Simulation summary

DFT (r2SCAN) predicts that Nb1 S6 Ti3 (space group R-3) has an incompressibility of 80 GPa.
r2SCAN+rVV10 gives K4 S4 Sn1 (space group P4_2/nmc) a mean Bader basin volume V_Bader of K of 22.7 Å^3, a mean Bader basin volume V_Bader of Sn of 17.1 Å^3 and a mean Bader basin volume V_Bader of S of 41.0 Å^3.
r2SCAN+rVV10 gives Ba1 I4 K2 (space group C2/m) an EFG Vzz (K) of 0.56 ×10²¹ V/m², an EFG asymmetry (K) of 0.77, a magnitude of e²qQ/h at the K site of 0.811 MHz, a highest K NQR frequency of 0.444 MHz, an EFG Vzz (Ba) of -5.58 ×10²¹ V/m² and an EFG asymmetry (Ba) of 0.58.
DFT (r2SCAN) gives Am1 Cs1 Nb2 O7 (space group Pmc2_1) a site-projected magnetic moment of Am of 5.41 Bohr magnetons.